CuSc6Te2 in No. 189
functional: HSE06 hybrid DFT
bulk elastic modulus: 76 GPa